DFT results

Q: What does LDA give for Mo2RuIr5Al4 (I4/mmm) (+1.6% uniaxial strain along [100])?
A: The computed band gap is 0.00 eV.